## CH2CCHCH* → CHCHCCH* + H* on Ru(10-15)
rev-vdW-DF2 results
remark: not checked against measurements
energy change of the surface reaction, each species adsorbed on its own: -0.29 eV